Simulation summary

Within r2SCAN, a (201) slab of Be2RuNi2Th (Cmmm) (no spin) is found to have a workfunction of 3.86 eV.

Within r2SCAN, the (110) surface of V5B6 (Pmma) is found to have a workfunction of 4.66 eV.

The (131) surface of PaNi2OsBe2 (Cmmm) (no spin) was studied in r2SCAN, where its workfunction equals 4.26 eV.